| crystal | space group | system | functional | remark | formation energy [eV] |
|---|---|---|---|---|---|
| Mg3Cd3Zn2O8 | Amm2 | neutral Mg-on-Cd antisite (site 2 of 2), 32-atom cell, from the pure elements | SCAN | doubtful: it includes the strain energy of another functional's geometry | -3.37 |
| Al4NiSi2Y2 | I4/mmm, #139 | neutral Y vacancy, 36-atom cell, chemical potentials of the pure elements | r²SCAN+rVV10 | doubtful: it includes the strain energy of another functional's geometry | 3.13 |
| SrLaAgS2Te | Cmcm | neutral Te vacancy, 36-atom cell, from the pure elements | vdW-DF-C09 | doubtful: it includes the strain energy of another functional's geometry | 2.44 |
| GeMo3Nb3Sn | R3, #146 | neutral Ge-on-Mo antisite defect, 32-atom cell, chemical potentials of the pure elements | hybrid DFT (HSE06) | doubtful: it includes the strain energy of another functional's geometry | 1.66 |
| K2LaO6I | Fm-3m | neutral I vacancy, 40-atom cell, from the pure elements | DFT (LDA) | doubtful: it includes the strain energy of another functional's geometry | 13.42 |
| spinel MnS4Sc2 | - | neutral Sc vacancy, 28-atom cell, chemical potentials of the pure elements | r²SCAN+rVV10 | not the ground state; doubtful: it includes the strain energy of another functional's geometry | 8.67 |
| Bi3GaHf2 | P-4m2, #115 | neutral O interstitial, 24-atom cell, chemical potentials of the pure elements | optPBE-vdW | doubtful: it includes the strain energy of another functional's geometry | -3.27 |
| PSi | P-3m1, #164 | neutral Si vacancy, P-rich limit, 36-atom supercell | r²SCAN+rVV10 | doubtful: it includes the strain energy of another functional's geometry | 2.36 |
| Mo3W5 | Pmm2, #25 | neutral W-on-Mo antisite defect (next to 4 Mo and 4 W), W-rich limit, 32-atom supercell | DFT-PBEsol | - | -0.02 |
| Ca3Mg4 | P63/m, #176 | neutral Ca vacancy, Mg-rich limit, 28-atom supercell | MS0 | doubtful: it includes the strain energy of another functional's geometry | 0.72 |
| BeHgGeSe4 | I-4 | neutral Ge-on-Be antisite, 35-atom cell, from the pure elements | hybrid DFT (HSE06) | doubtful: it includes the strain energy of another functional's geometry | 2.44 |
| TaWS3Se | Pm | neutral S vacancy (site 2 of 6), 24-atom cell, from the pure elements | DFT (r2SCAN) | doubtful: it includes the strain energy of another functional's geometry | 2.91 |